Simulation summary

MgNiIn [No. 62] by DFT-r2SCAN -> Re ε$_r$ at 633 nm wavelength -6.8, ε″(633 nm) 13
Ag$_3$GaAl$_2$ [No. 59] by DFT-r2SCAN -> Re ε$_r$ at 633 nm wavelength -18, ε″(633 nm) 32
hafnium metal (Hf) [No. 194] by DFT-r2SCAN -> Re ε$_r$ at 633 nm wavelength -4.7, ε″(633 nm) 14
Y$_4$RuIr$_3$ [No. 123] by DFT-r2SCAN -> Re ε$_r$ at 633 nm wavelength -6.4, ε″(633 nm) 9.8